{"formula": "Cu₁₅Zn₄In", "sg": "P4/mmm, tetragonal", "xc": "r2SCAN meta-GGA", "(ρλ)_max (worst transport axis) [×10⁻¹⁶ Ω m²]": 9.18}
{"formula": "PuCu₆Al₆", "sg": "Immm, orthorhombic", "xc": "r2SCAN meta-GGA", "(ρλ)_max (worst transport axis) [×10⁻¹⁶ Ω m²]": 24.6}
{"formula": "Cr2N", "sg": "P2/c", "xc": "r2SCAN meta-GGA", "(ρλ)_max (worst transport axis) [×10⁻¹⁶ Ω m²]": 257}
{"formula": "La₈MgAg₂", "sg": "C2/m, monoclinic", "xc": "r2SCAN meta-GGA", "(ρλ)_max (worst transport axis) [×10⁻¹⁶ Ω m²]": 28.2}